Computed values

crystal, space group, method, result
As4AuLa2Pd3, "P-4m2, #115", r2SCAN meta-GGA, states at the Fermi level per eV per atom of its element (La 5d) 0.32; states at the Fermi level per eV per atom of its element (La 4f) 0.12; states at the Fermi level per eV per atom of its element (Pd 4d) 0.27; states at the Fermi level per eV per atom of its element (Au 5d) 0.11; states at the Fermi level per eV per atom of its element (As 4s) 0.036; states at the Fermi level per eV per atom of its element (As 4p) 0.32
Zn5Ga3, I-4m2, r2SCAN meta-GGA, states at the Fermi level per eV per atom of its element (Zn 3d) 0.010; states at the Fermi level per eV per atom of its element (Ga 4s) 0.098; states at the Fermi level per eV per atom of its element (Ga 4p) 0.32
Ni5Si3, "P63/mcm, #193", r2SCAN meta-GGA, states at the Fermi level per eV per atom of its element (Ni 3d) 0.39; states at the Fermi level per eV per atom of its element (Si 3p) 0.26
Al2Zn, "I4/mmm, #139", r2SCAN meta-GGA, states at the Fermi level per eV per atom of its element (Zn 3d) 0.014; states at the Fermi level per eV per atom of its element (Al 3p) 0.29
CCoRu2Y, "P4/mmm, #123", r2SCAN meta-GGA, states at the Fermi level per eV per atom of its element (Y 4d) 0.10; states at the Fermi level per eV per atom of its element (Co 3d) 0.52; states at the Fermi level per eV per atom of its element (Ru 4d) 0.59; states at the Fermi level per eV per atom of its element (C 2p) 0.048
CuGdRbS3, "Cmcm, #63", r2SCAN+rVV10, states at the Fermi level per eV per atom of its element (Gd 5d) 0.071; states at the Fermi level per eV per atom of its element (Gd 4f) 0.019; states at the Fermi level per eV per atom of its element (Cu 3d) 0.92; states at the Fermi level per eV per atom of its element (S 3p) 0.61
SrMnCuAs2, I-4m2, r2SCAN meta-GGA, states at the Fermi level per eV per atom of its element (Sr 4d) 0.13; states at the Fermi level per eV per atom of its element (Mn 3d) 0.14; states at the Fermi level per eV per atom of its element (Cu 3d) 0.10; states at the Fermi level per eV per atom of its element (As 4s) 0.012; states at the Fermi level per eV per atom of its element (As 4p) 0.32
ordered SrGe0.5Si0.5, "P21/m, #11", r2SCAN meta-GGA, states at the Fermi level per eV per atom of its element (Sr 4d) 0.33; states at the Fermi level per eV per atom of its element (Ge 4s) 0.025; states at the Fermi level per eV per atom of its element (Ge 4p) 0.14; states at the Fermi level per eV per atom of its element (Si 3p) 0.14
CsCl-type HgMn, "Pm-3m, #221", r2SCAN meta-GGA, states at the Fermi level per eV per atom of its element (Mn 3d) 0.51; states at the Fermi level per eV per atom of its element (Hg 5d) 0.016
GaMn2Nb, "Fm-3m, #225", r2SCAN meta-GGA, states at the Fermi level per eV per atom of its element (Mn 3d) 0.59; states at the Fermi level per eV per atom of its element (Nb 4d) 0.65; states at the Fermi level per eV per atom of its element (Ga 4s) 0.019; states at the Fermi level per eV per atom of its element (Ga 4p) 0.25
CaPdNpSe3, P21/m, r2SCAN meta-GGA, states at the Fermi level per eV per atom of its element (Ca 3d) 0.026; states at the Fermi level per eV per atom of its element (Pd 4d) 0.23; states at the Fermi level per eV per atom of its element (Np 6d) 0.040; states at the Fermi level per eV per atom of its element (Np 5f) 0.75; states at the Fermi level per eV per atom of its element (Se 4p) 0.11
BaPt2Sb2, "C2/m, #12", r2SCAN+rVV10, states at the Fermi level per eV per atom of its element (Ba 5d) 0.45; states at the Fermi level per eV per atom of its element (Pt 5d) 0.35; states at the Fermi level per eV per atom of its element (Sb 5s) 0.031; states at the Fermi level per eV per atom of its element (Sb 5p) 0.49
Sr2Pt2Bi3, C2/m, r2SCAN+rVV10, states at the Fermi level per eV per atom of its element (Sr 4d) 0.52; states at the Fermi level per eV per atom of its element (Pt 5d) 0.33; states at the Fermi level per eV per atom of its element (Bi 6s) 0.049; states at the Fermi level per eV per atom of its element (Bi 6p) 0.51
Ag2La2Sn, "P4/mbm, #127", r2SCAN meta-GGA, states at the Fermi level per eV per atom of its element (La 5d) 0.93; states at the Fermi level per eV per atom of its element (La 4f) 0.088; states at the Fermi level per eV per atom of its element (Ag 4d) 0.048; states at the Fermi level per eV per atom of its element (Sn 5s) 0.013; states at the Fermi level per eV per atom of its element (Sn 5p) 0.36
Pd6PtAu3, Pbam, r2SCAN meta-GGA, states at the Fermi level per eV per atom of its element (Pd 4d) 1.16; states at the Fermi level per eV per atom of its element (Pt 5d) 1.43; states at the Fermi level per eV per atom of its element (Au 5d) 0.26
Al2GePd6, "P42/mnm, #136", r2SCAN meta-GGA, states at the Fermi level per eV per atom of its element (Pd 4d) 0.30; states at the Fermi level per eV per atom of its element (Al 3p) 0.38; states at the Fermi level per eV per atom of its element (Ge 4s) 0.13; states at the Fermi level per eV per atom of its element (Ge 4p) 0.41